G0W0@r2SCAN run on YOBr [P4/nmm, tetragonal] finished: minimum direct gap from r²SCAN-based G₀W₀ = 6.71 eV, offset of the smallest direct gap above the band gap in G0W0 starting from r2SCAN = 0.00 eV